According to Stillinger-Weber (force field), Cd4S2SeTe (Cm, no. 8) has a shear modulus (Hill average) of 31.14 GPa, a Young's modulus (Hill average) of 78.29 GPa, a Poisson's ratio (Hill average) of 0.257, a longitudinal speed of sound in a polycrystal of 4.197 km/s, a transverse speed of sound in a polycrystal of 2.400 km/s and an elastic Debye temperature of 262.5 K.
According to DFT (PBE), PtNiSi2 (Pmn2_1, no. 31) has a density of states within about 0.2 eV of the Fermi level of 0.271 states/eV per atom.
According to DFT-LDA, WMo4 (I4/m) has a volume of 15 Å³ per atom.
At the SevenNet-l3i5 (machine-learned potential) level, substitutional vanadium on the titanium site (site 2 of 3) in TiSiC2 (P3m1, no. 156) (1 in 9) shows a substitution energy of 0.4 eV.
At the DFT (PBEsol) level, the (11-20) surface plane of MgTiB4 (P6/mmm, no. 191) (9.0 Å film) (remark: doubtful: it includes the strain energy of another functional's geometry) shows a surface energy of 3.6 J/m².
At the MACE-MPA-0 (machine-learned potential) level, SnGe2SeTe2 (Cm, no. 8) shows a shear modulus (Hill average) of 12.10 GPa, a Young's modulus (Hill average) of 31.43 GPa, a Poisson's ratio (Hill average) of 0.298, a longitudinal speed of sound in a polycrystal of 2.675 km/s, a transverse speed of sound in a polycrystal of 1.434 km/s and an elastic Debye temperature of 156.8 K.
According to DFT (r2SCAN), the (11-20) surface of MoGeC2 (P3m1) (4.8 Å film) has a work function of 4.7 eV.
At the DFT (PBE) level, a neutral silicon vacancy in CoSi2 (I4/mmm, no. 139) (under -1.2% of biaxial strain in the (001) plane, 24-atom cell) shows a density of states within about 0.4 eV of the Fermi level of 0.446 states/eV per atom.
At the hybrid DFT (HSE06) level, a neutral aluminum vacancy (site 2 of 3) in GaAlAs2 (P1, no. 1) (24-atom cell) (remark: doubtful: the moment doesn't fit the electron count, so bands are partly filled on this k-mesh) shows a calculated widest gap near the Fermi level of 0.800 eV, a calculated gap between filled and empty levels of 0.000 eV, a net spin moment of the cell of 0.500 μB and a largest spin moment on one atom of 0.157 μB.
According to DFT (PBEsol), Sn2Pb2P2BrCl (P2/m, no. 10) has a formation energy of -0.4 eV per atom.
According to DFT (r2SCAN), the (010) surface of ZnCd2Hg3S3Te3 (Cm) (13.0 Å film) has an electron affinity of 4.7 eV.
According to DFT (PBE), the (10-11) surface plane of CaMg2Sb2 (P-3m1, no. 164) (14.2 Å film) has an ionization potential of 5.0 eV.